Simulation summary

Compound & System & Method & Remark & Reaction barrier referenced to the separately adsorbed reactants [eV] \\
\hline
elementary step CHCHC* + O* → CCHC* + OH* on Ru(0001) & - & r2SCAN+rVV10//rev-vdW-DF2 & the same calculation in rev-vdW-DF2 missed its lab check & 1.88 \\
the reaction H2O* + O* → 2 OH* on Co(0001) & - & r2SCAN+rVV10//rev-vdW-DF2 & the same calculation in rev-vdW-DF2 missed its lab check; a lower minimum lies just before the saddle & 0.11 \\
reaction Ni(acac)2* + H* → Ni(acac)* + Hacac* on Ni/Si-terminated NiSi(111) precovered with 2.6 H per nm² & 1.54 nm² cell, Hacac: acetylacetone (enol), acac: acetylacetonate & rev-vdW-DF2 & this method missed its lab check on clean surfaces' barriers; the layer rearranges into a higher form than its reference, and a lower one may exist; only an estimate, as no saddle converged & 1.10 \\
elementary step CH$_3$CCHCCH* + O* → CH$_2$CCHCCH* + OH* on Mo(321) & - & r2SCAN+rVV10//rev-vdW-DF2 & the same calculation in rev-vdW-DF2 missed its lab check & 1.64 \\
the reaction SiH4* + Cl* → SiH3* + HCl* on Si-terminated tetragonal MoSi2(112) & - & optB88-vdW//rev-vdW-DF2 & the same calculation in rev-vdW-DF2 missed its lab check & 1.56 \\
reaction MoO$_2$Br$_2$* + SiH$_3$* → MoO$_2$Br* + SiH$_3$Br* on the Si-terminated Mo$_3$Si(110) surface & - & RPBE//rev-vdW-DF2 & close to its periodic image, so may depend on the cell's size; a lower path, on which other bonds change too, may exist & 0.76 \\
the reaction Mo(NH2)Cl4* + H* → Mo(NH2)Cl3* + HCl* on Mo/N-terminated β-Mo2N(001) & - & RPBE//rev-vdW-DF2 & only an estimate, as no saddle converged & 1.67 \\
the reaction WOF4* + SiI3* → WOF3* + SiFI3* on Si-terminated tetragonal WSi2(112) & - & RPBE//rev-vdW-DF2 & further bonds break past the saddle & 0.70 \\
the reaction WBr5* + Al* → WBr4* + AlBr* on W(110) & - & optB88-vdW//rev-vdW-DF2 & the same calculation in rev-vdW-DF2 missed its lab check; the saddle has no imaginary mode on a rigid slab; close to its periodic image, so may depend on the cell's size; a lower minimum lies just before the saddle; further bonds break past the saddle; the top lies below the separated reactants or products & -0.16 \\
elementary step Al(C$_2$H$_5$)$_2$* + IrF$_6$* → Al(C$_2$H$_5$)$_2$F* + IrF$_5$* on Al/Ir-terminated IrAl(110) & - & RPBE//rev-vdW-DF2 & the surface itself rearranges; the top lies below the separated reactants or products & -0.03 \\
the reaction Ir(acac)3* + H* → Ir(acac)2* + Hacac* on Ir(111) & Hacac: acetylacetone (enol), acac: acetylacetonate & rev-vdW-DF2 & this method missed its lab check; the barrier may be far too high, as the path may not begin at the reactant's lowest pose; only an estimate, as no saddle converged & 1.44 \\
reaction H2* + I* → HI* + H* on Al-terminated γ-TiAl(110) & - & optB88-vdW//rev-vdW-DF2 & the same calculation in rev-vdW-DF2 missed its lab check; probably too high; only an estimate, as no saddle converged & 1.56 \\
the reaction CH3CH* + O* → CH2CH* + OH* on Rh(111) & - & r2SCAN+rVV10//rev-vdW-DF2 & the same calculation in rev-vdW-DF2 missed its lab check; the slab's lower magnetic state isn't used & 1.45 \\
surface reaction AlH$_3$Cl_ads + Cu_ads → AlH$_2$Cl_ads + CuH_ads on Al-terminated θ-CuAl$_2$(001) & - & r2SCAN+rVV10//rev-vdW-DF2 & the same calculation in rev-vdW-DF2 missed its lab check; the surface itself rearranges; the saddle has no imaginary mode on a rigid slab & 0.38 \\
the reaction H2O* + I* → HI* + OH* on Ni(111) & - & optB88-vdW//rev-vdW-DF2 & the same calculation in rev-vdW-DF2 missed its lab check & 1.81 \\
elementary step CH$_3$C(N)NC(CH$_2$)O* + O* → CH$_3$C(N)NC(CH)O* + OH* on Cu(111) & - & rev-vdW-DF2 & this method missed its lab check & 1.16 \\
reaction Al(CH3CH(CH2)CH3)* + H* → Al* + CH3CH(CH3)CH3* on Al-terminated Al3Ti(110) & - & r2SCAN+rVV10//rev-vdW-DF2 & the same calculation in rev-vdW-DF2 missed its lab check & 1.80 \\
elementary step CH$_3$CH(CH$_3$)O* + N$_2$H$_4$* → CH$_3$CH(CH$_3$)OH* + NH$_2$NH* on N/Ti-terminated TiN(100) & - & optB88-vdW//rev-vdW-DF2 & the same calculation in rev-vdW-DF2 missed its lab check; a lower minimum lies just before the saddle; the top lies below the separated reactants or products & 0.43 \\